First-principles data

CH3CHCH2 adsorbed on Si-terminated MnP-type RhSi(011) (axes b < a < c) by detailed balance with unit sticking on rev-vdW-DF2 (remark: this method missed its lab check on binding energies) -> log₁₀ of the desorption rate coefficient in s⁻¹ at 200 °C 8.3, log₁₀ of the desorption rate coefficient in s⁻¹ at 300 °C 9.9, log₁₀ of the desorption rate coefficient in s⁻¹ at 400 °C 11.1
reaction CH2NCH* → CH2N* + CH* on Mo/Si-terminated tetragonal MoSi2(110) by harmonic transition-state theory on r2SCAN+rVV10//rev-vdW-DF2 (remark: the same calculation in rev-vdW-DF2 missed its lab check on barriers) -> log10(kf/s⁻¹) at 200 °C 3.4, log10(kf/s⁻¹) at 300 °C 5.2, log10(kf/s⁻¹) at 400 °C 6.5, log10 of the reverse rate constant in s⁻¹ at 300 °C, per site at unit coverages -8.5
regular Hf-O bond near the interface of HfO2 on Si(001), 1.7 Å into the amorphous HfO2 from interface 1, the upper (001) face of Si against HfO2, total charge 0, reaction: among the atoms of Hf-O + H2, a step that breaks Si-O and H-H and forms Si-H, O-Hf and O-H by HSE06 + transition-state theory with a kT/h prefactor (remark: one path at one site in one model; a more direct path may be much lower; an end point may not be fully relaxed; more than one step, with one saddle converged; not checked against measurements) -> log10(k_rev/s⁻¹) with zero-point energy correction at 125 °C 0.0, log10(k_rev/s⁻¹) with zero-point energy correction at 400 °C 5.5
aqueous cleavage of the Si-O bond of Si(CH3)2(CH2OC(O)(C(CH3)(=CH2)))-OCH3 by OH⁻, extra explicit waters: 3, etchant: 1 M, mechanism: associative by PBE0-D3(BJ)/SMD//B3LYP-D4 (remark: this method missed its lab check; the change with temperature is unreliable) -> lg(k/s⁻¹) per bond from Eyring theory at 80 °C and c(etchant) = 1 mol/L 2.2
amorphous InGaZnO4 (a-InGaZnO4), O atom (bonded to 2 In and 1 Ga; 2.74 Å from the defect) at an O vacancy (charge +2; the missing O was bonded to 2 Ga and 1 Zn; nearest metals Zn at 1.6 Å, Ga at 2.3 Å, Ga at 2.3 Å, Ga at 2.6 Å and Ga at 3.2 Å) by LAK on r2SCAN geometries (remark: such values missed their lab check; a learned potential made the glass) -> ¹⁷O C_Q 3.61 MHz
BN in F-43m, phosphorus substitutional on boron, charge state +2, free-carrier scattering neglected by HSE06 (partly with r2SCAN force constants) + T-matrix and Boltzmann transport (remark: the same calculation in r2SCAN missed its lab check on dopants that give free carriers; the defect's scattering is probably a little low) -> lattice thermal conductivity κL (300 K, 1e17 defects/cm³) 904 W/(m·K), lattice thermal conductivity at 300 K for a defect concentration of 1 × 10¹⁸ cm⁻³ 894 W/(m·K), phonon thermal conductivity at 300 K and a defect density of 1 × 10¹⁹ cm⁻³ 818 W/(m·K), κL at 300 K with 1 × 10²⁰ defects/cm³ 544 W/(m·K), lattice thermal conductivity (LTC) with 1 × 10^21 defects/cm^3 at T = 300 K 246 W/(m·K)
Ru(dmbd)(CO)3 adsorbed on Ru(0001), dmbd: 2,3-dimethylbutadiene by detailed balance with unit sticking on optB88-vdW//rev-vdW-DF2 (remark: the same calculation in rev-vdW-DF2 missed its lab check on binding energies; a ligand is bound by another atom than usual; some starts fell apart, so it may be short-lived) -> log₁₀ of the desorption rate coefficient in s⁻¹ at 200 °C -18.6, log₁₀ of the desorption rate coefficient in s⁻¹ at 300 °C -11.9, log₁₀ of the desorption rate coefficient in s⁻¹ at 400 °C -7.1
aqueous-phase H3PO4-mediated hydrolysis of the Si–N linkage in hydrogen-rich nitride or polysilazane modeled as the SiH(NH2)2-NHSiH3 cluster, extra explicit waters: 3, etchant: 1 M, mechanism: associative by r2SCAN-D4/SMD//B3LYP-D4 (remark: this method missed its lab check; no saddle was found, so a constrained structure stands in for it) -> Gibbs energy of the eighth transition state relative to the separated reactants (Si-N breaks, 25 °C) -30.5 kJ/mol